Simulation summary

[r2SCAN] Al2C in P-3m1: unscreened plasma energy of free electrons = 4.38 eV, least unscreened plasma energy over polarisations = 4.25 eV, sunlight absorbed by an opaque piece = 55 %, daylight through a 10 nm film = 34 %, width of hyperbolic range = 0.00 eV, mean interband ε2 from 800 to 2500 nm = 9.8
[r2SCAN] WMgB4 in Immm: unscreened plasma energy of free electrons = 4.52 eV, least unscreened plasma energy over polarisations = 3.25 eV, lowest plasmon = 23.52 eV, plasmonic quality −ε1/ε2 at 633 nm = 0.21, sunlight absorbed by an opaque piece = 44 %, daylight through a 10 nm film = 40 %
[r2SCAN] Sn6AuNi in R-3: unscreened plasma energy of free electrons = 5.51 eV, least unscreened plasma energy over polarisations = 5.40 eV, lowest plasmon = 13.20 eV, plasmonic quality −ε1/ε2 at 633 nm = 1.3, sunlight absorbed by an opaque piece = 20 %, daylight through a 10 nm film = 14 %
[r2SCAN] FeCoRhPt in I-4m2: unscreened plasma energy of free electrons = 6.24 eV, least unscreened plasma energy over polarisations = 6.09 eV, lowest plasmon = 23.67 eV, plasmonic quality −ε1/ε2 at 633 nm = 0.06, sunlight absorbed by an opaque piece = 34 %, daylight through a 10 nm film = 14 %
[r2SCAN] Rh2FeZr5 in Pbam: unscreened plasma energy of free electrons = 2.25 eV, least unscreened plasma energy over polarisations = 1.91 eV, lowest plasmon = 15.23 eV, sunlight absorbed by an opaque piece = 41 %, daylight through a 10 nm film = 18 %, width of hyperbolic range = 0.00 eV
[r2SCAN] TlTi2C in P63/mmc: unscreened plasma energy of free electrons = 3.58 eV, least unscreened plasma energy over polarisations = 1.79 eV, lowest plasmon = 12.17 eV, sunlight absorbed by an opaque piece = 46 %, daylight through a 10 nm film = 22 %, width of hyperbolic range = 0.00 eV
[r2SCAN] Pd7SrSb2P2 in C2/m: unscreened plasma energy of free electrons = 4.32 eV, least unscreened plasma energy over polarisations = 3.26 eV, lowest plasmon = 13.30 eV, plasmonic quality −ε1/ε2 at 633 nm = 0.37, sunlight absorbed by an opaque piece = 41 %, daylight through a 10 nm film = 36 %
[r2SCAN] ScCo4Sn2Ge4 in I-42m: unscreened plasma energy of free electrons = 2.56 eV, least unscreened plasma energy over polarisations = 2.06 eV, lowest plasmon = 17.31 eV, sunlight absorbed by an opaque piece = 51 %, daylight through a 10 nm film = 19 %, width of hyperbolic range = 0.00 eV
[r2SCAN] AlAg3 in I4/mmm: unscreened plasma energy of free electrons = 8.75 eV, least unscreened plasma energy over polarisations = 8.50 eV, plasmonic quality −ε1/ε2 at 633 nm = 1.6, sunlight absorbed by an opaque piece = 19 %, daylight through a 10 nm film = 38 %, width of hyperbolic range = 0.00 eV
[r2SCAN] AlAg2Mg3 in P4/mmm: unscreened plasma energy of free electrons = 7.11 eV, least unscreened plasma energy over polarisations = 6.96 eV, lowest plasmon = 10.17 eV, plasmonic quality −ε1/ε2 at 633 nm = 1.6, sunlight absorbed by an opaque piece = 18 %, daylight through a 10 nm film = 19 %
[r2SCAN] Hf3C2O in C2/m: unscreened plasma energy of free electrons = 4.60 eV, least unscreened plasma energy over polarisations = 3.88 eV, lowest plasmon = 20.21 eV, plasmonic quality −ε1/ε2 at 633 nm = 0.61, sunlight absorbed by an opaque piece = 41 %, daylight through a 10 nm film = 55 %
[r2SCAN] Cu5CaP2 in Immm: unscreened plasma energy of free electrons = 4.74 eV, least unscreened plasma energy over polarisations = 4.52 eV, lowest plasmon = 16.04 eV, sunlight absorbed by an opaque piece = 49 %, daylight through a 10 nm film = 46 %, width of hyperbolic range = 0.00 eV
[r2SCAN] Pt3NiLa2As4 in P-4m2: unscreened plasma energy of free electrons = 3.74 eV, least unscreened plasma energy over polarisations = 2.51 eV, lowest plasmon = 15.38 eV, sunlight absorbed by an opaque piece = 47 %, daylight through a 10 nm film = 30 %, width of hyperbolic range = 0.00 eV
[r2SCAN] Zn6NbHf2 in P6/mmm: unscreened plasma energy of free electrons = 3.61 eV, least unscreened plasma energy over polarisations = 3.09 eV, lowest plasmon = 15.94 eV, sunlight absorbed by an opaque piece = 47 %, daylight through a 10 nm film = 26 %, width of hyperbolic range = 0.00 eV
[r2SCAN] CuPd5Sc6 in Immm: unscreened plasma energy of free electrons = 5.65 eV, least unscreened plasma energy over polarisations = 5.30 eV, lowest plasmon = 10.99 eV, plasmonic quality −ε1/ε2 at 633 nm = 0.90, sunlight absorbed by an opaque piece = 37 %, daylight through a 10 nm film = 59 %
[r²SCAN+rVV10] LaCa3Te4 in I4/mmm: unscreened plasma energy of free electrons = 2.97 eV, least unscreened plasma energy over polarisations = 2.73 eV, lowest plasmon = 1.12 eV, width of clear window above plasmon = 0.11 eV, sunlight absorbed by an opaque piece = 74 %, daylight through a 10 nm film = 88 %
[r2SCAN] BiRhY in F-43m: unscreened plasma energy of free electrons = 4.18 eV, lowest plasmon = 1.27 eV, width of clear window above plasmon = 0.00 eV, sunlight absorbed by an opaque piece = 57 %, daylight through a 10 nm film = 41 %, mean interband ε2 from 800 to 2500 nm = 5.3
[r2SCAN] LaMgPt2Si2 in P-3m1: unscreened plasma energy of free electrons = 5.12 eV, least unscreened plasma energy over polarisations = 3.38 eV, lowest plasmon = 15.05 eV, sunlight absorbed by an opaque piece = 44 %, daylight through a 10 nm film = 36 %, width of hyperbolic range = 0.00 eV
[r2SCAN] AlGa2Ta2 in C2/c: unscreened plasma energy of free electrons = 3.76 eV, least unscreened plasma energy over polarisations = 3.53 eV, lowest plasmon = 18.45 eV, sunlight absorbed by an opaque piece = 47 %, daylight through a 10 nm film = 23 %, width of hyperbolic range = 0.00 eV
[r2SCAN] Pd2Pt8Ga in C2/m: unscreened plasma energy of free electrons = 3.65 eV, least unscreened plasma energy over polarisations = 3.32 eV, plasmonic quality −ε1/ε2 at 633 nm = 0.73, sunlight absorbed by an opaque piece = 25 %, daylight through a 10 nm film = 17 %, width of hyperbolic range = 0.00 eV
[r2SCAN] Sc3AuN in Pm-3m: unscreened plasma energy of free electrons = 2.45 eV, lowest plasmon = 12.61 eV, sunlight absorbed by an opaque piece = 56 %, daylight through a 10 nm film = 27 %, mean interband ε2 from 800 to 2500 nm = 17
[r2SCAN] Pd3Fe in P63/mmc: unscreened plasma energy of free electrons = 4.81 eV, least unscreened plasma energy over polarisations = 4.36 eV, lowest plasmon = 8.06 eV, plasmonic quality −ε1/ε2 at 633 nm = 0.30, sunlight absorbed by an opaque piece = 34 %, daylight through a 10 nm film = 15 %
[r2SCAN] ZnMg6Sr2 in C2/m: unscreened plasma energy of free electrons = 4.16 eV, least unscreened plasma energy over polarisations = 3.90 eV, lowest plasmon = 9.98 eV, plasmonic quality −ε1/ε2 at 633 nm = 1.3, sunlight absorbed by an opaque piece = 23 %, daylight through a 10 nm film = 34 %
[r2SCAN] Ga3Pt4Sr2Ge in P-4m2: unscreened plasma energy of free electrons = 4.44 eV, least unscreened plasma energy over polarisations = 2.69 eV, lowest plasmon = 12.85 eV, plasmonic quality −ε1/ε2 at 633 nm = 0.58, sunlight absorbed by an opaque piece = 34 %, daylight through a 10 nm film = 32 %
[r2SCAN] GaAu3Sr in P63/mmc: unscreened plasma energy of free electrons = 4.65 eV, lowest plasmon = 10.99 eV, plasmonic quality −ε1/ε2 at 633 nm = 0.36, sunlight absorbed by an opaque piece = 34 %, daylight through a 10 nm film = 24 %, width of hyperbolic range = 0.00 eV
[r2SCAN] GaZn2Y3 in P4/mmm: unscreened plasma energy of free electrons = 3.80 eV, least unscreened plasma energy over polarisations = 3.62 eV, lowest plasmon = 13.16 eV, sunlight absorbed by an opaque piece = 46 %, daylight through a 10 nm film = 23 %, width of hyperbolic range = 0.00 eV
[r2SCAN] Y2ZrRh2 in Immm: unscreened plasma energy of free electrons = 3.40 eV, least unscreened plasma energy over polarisations = 2.37 eV, lowest plasmon = 13.88 eV, plasmonic quality −ε1/ε2 at 633 nm = 0.11, sunlight absorbed by an opaque piece = 40 %, daylight through a 10 nm film = 24 %
[r2SCAN] Ca2Zn3Ga in Cm: unscreened plasma energy of free electrons = 4.16 eV, least unscreened plasma energy over polarisations = 3.14 eV, lowest plasmon = 12.45 eV, plasmonic quality −ε1/ε2 at 633 nm = 0.26, sunlight absorbed by an opaque piece = 36 %, daylight through a 10 nm film = 22 %
[r2SCAN] NiCe2N2 in I4/mmm: unscreened plasma energy of free electrons = 1.95 eV, least unscreened plasma energy over polarisations = 1.12 eV, lowest plasmon = 13.49 eV, sunlight absorbed by an opaque piece = 56 %, daylight through a 10 nm film = 29 %, width of hyperbolic range = 0.00 eV
[r2SCAN] In2Ag3Sr2 in Cmcm: unscreened plasma energy of free electrons = 3.61 eV, least unscreened plasma energy over polarisations = 2.86 eV, lowest plasmon = 9.02 eV, plasmonic quality −ε1/ε2 at 633 nm = 0.23, sunlight absorbed by an opaque piece = 37 %, daylight through a 10 nm film = 29 %
[r2SCAN] yttrium dodecaboride in Fm-3m: unscreened plasma energy of free electrons = 5.36 eV, lowest plasmon = 1.55 eV, width of clear window above plasmon = 0.00 eV, sunlight absorbed by an opaque piece = 52 %, daylight through a 10 nm film = 46 %, mean interband ε2 from 800 to 2500 nm = 4.4
[r2SCAN] CrMn6Ge6 in P6/mmm: unscreened plasma energy of free electrons = 3.13 eV, least unscreened plasma energy over polarisations = 2.68 eV, lowest plasmon = 18.55 eV, sunlight absorbed by an opaque piece = 46 %, daylight through a 10 nm film = 21 %, width of hyperbolic range = 0.00 eV